Relaxed structures from a DFT study of the gas-phase ligand exchange SiF4 + Al(N(CH3)2)3 → SiF3N(CH3)2 + Al(N(CH3)2)2F

They can include metastable forms and fragments. Learned potentials proposed many of the starting structures.

The products' complex (1 Al, 6 C, 4 F, 18 H, 3 N and 1 Si atoms, singlet), relaxed in ωB97X-D3(BJ):
33
pbc="F F F"
F -2.023 0.195 -2.539
Si -1.972 -0.522 -1.106
F -2.162 -2.109 -0.896
F -3.555 -0.234 -0.773
F 0.615 2.002 -1.243
Al 0.453 0.655 -0.262
C -2.057 1.923 0.223
H -1.574 2.575 0.968
H -3.131 1.842 0.44
H -1.919 2.366 -0.771
N -1.419 0.583 0.266
C -1.676 -0.049 1.581
H -2.758 -0.114 1.765
H -1.198 0.542 2.377
H -1.263 -1.066 1.606
C 2.765 1.505 1.078
H 2.645 2.265 0.292
H 2.779 2.028 2.055
H 3.76 1.034 0.946
N 1.693 0.524 1.011
C 1.829 -0.484 2.039
H 2.778 -1.05 1.944
H 1.82 -0.04 3.055
H 1.01 -1.218 2.001
C 0.476 -0.74 -2.747
H 0.256 0.248 -3.163
H 1.568 -0.891 -2.757
H 0.012 -1.509 -3.385
N -0.026 -0.841 -1.359
C 0.471 -2.106 -0.777
H 1.572 -2.093 -0.726
H 0.148 -2.967 -1.382
H 0.083 -2.254 0.238
